DFT results

[PBEsol] fluorite-type CoSi2 (111) [Fm-3m, No. 225], non-spin-polarized: work function = 5.14 eV [experimental value: CoSi2 (Fm-3m): work function = 4.4 eV (approximate mid-value of reported values)]